crystal & symmetry & functional & net magnetic moment μ [Bohr magnetons per atom] \\
\hline
huntite-type LaFe$_3$(BO$_3$)$_4$ & - & r2SCAN+U & 0.00 \\
Ti$_3$GeN$_2$ & P6$_3$/mmc, hexagonal & DFT (r2SCAN) & 0.00 \\
Sc4AsS3 & I4/mmm & DFT (r2SCAN) & 0.00 \\
Li3SrCuN2 & I41md & DFT (r2SCAN) & 0.00 \\
BaSrMgSi2O7 & P21 & DFT (r2SCAN) & 0.00 \\
BP4S3Br3 & P21/m & r2SCAN+D4 & 0.00 \\
Be$_2$Si$_2$AsP$_3$ & C2, monoclinic & DFT (r2SCAN) & 0.00 \\
InAsS & Pnma, orthorhombic & r2SCAN+rVV10 & 0.00 \\